Computed values

Calculations on MgAu₅In₂ (I4/mmm, no. 139) with r2SCAN yield a Drude plasma frequency of 7.41 eV, an rms band velocity at the Fermi level of 12.2 ×10⁵ m/s, a λ × ρ_0 of 11.4 ×10⁻¹⁶ Ω m², a ħω_p,min of 6.54 eV, an ω_p,max of 7.81 eV and a product of resistivity and electron mean free path along the most favourable axis of 10.5 ×10⁻¹⁶ Ω m². Calculations on BaLa₂Ir (R3m, no. 160) with r2SCAN yield a number of 5d electrons per iridium atom in filled states of 8.0 and a centre of gravity of the occupied Ir 5d states with respect to the Fermi energy of -2.80 eV. Calculations on vacancy-ordered double perovskite Rb₂ZrCl₆ (Fm-3m, no. 225) with r2SCAN + spin-orbit coupling yield a spin-orbit-induced spin splitting in the valence band of 0.00 meV, a linear-in-k valence-band spin-splitting parameter of 0.00 eV Å, a conduction-band spin-orbit splitting Δ_SO of 0.080 eV, a spin-orbit-induced spin splitting in the conduction band of 0.00 meV and a spin-splitting coefficient α_CB of 0.00 eV Å. With r2SCAN+U, we obtain for Sr2FeNbO6 (Fm-3m) a formation energy from the elements of -2.94 eV per atom. With r2SCAN, we obtain for ZrCuAl₂ (P4/mmm, no. 123) an average volume per atom of 16.2 Å^3/atom. With r2SCAN shifted to the HSE06 gap, we obtain for CoScTe (F-43m, no. 216) a long-wavelength limit of the optical refractive index n_∞ of 3.89, a high-frequency dielectric constant ε_∞ of 15.2, an optical constant n at 589 nm of 5.00, a direct absorption edge (α = 1 μm⁻¹) of 1.71 eV, a calculated E_onset − E_g of 0.42 eV and a direct absorption edge (α = 10 μm⁻¹) of 1.78 eV. Calculations on SmNiB4 (I4/mmm) with r2SCAN yield a shear elastic modulus of 153 GPa, a tensile modulus of 363 GPa, a Poisson coefficient of 0.19, a D_calc of 6.78 g/cm^3, a bulk modulus (K) of 194 GPa and a universal anisotropy factor A_U of 0.12. Calculations on Nb₅MoSb₂ (P-4m2, no. 115) with r2SCAN yield a shear elastic modulus of 97.9 GPa, a tensile modulus of 251 GPa, a Poisson coefficient of 0.28, a D_calc of 9.26 g/cm^3, a bulk modulus (K) of 190 GPa and a universal anisotropy factor A_U of 0.19. With r2SCAN, we obtain for PdZn₂Al₆ (Immm, no. 71) an ε_2^inter(0.5 eV) of 55, an ε_2^inter(0.75 eV) of 34, an ε_2^inter(1 eV) of 15, an ε_2^inter(1.25 eV) of 10, an ε_2^inter(1.5 eV) of 9.5 and an ε_2^inter(2 eV) of 15. With r2SCAN, we obtain for Ca₃RhZn₃ (C2/m, no. 12) a closest Rh–Zn contact distance of 2.49 Å, a first-neighbor distance r(Zn–Zn) of 2.56 Å, a closest Ca–Rh contact distance of 3.01 Å and a closest Ca–Zn contact distance of 3.02 Å. With r2SCAN+U+rVV10, we obtain for C₁₀H₁₂Cl₆FeO₈Ru₂ (P2₁/c, no. 14) an on-site magnetic moment m_Fe of 3.42 μB. With r2SCAN, we obtain for MnIr₂ (Cm, no. 8) a Mn spin moment magnitude (with SOC) of 3.63 μB.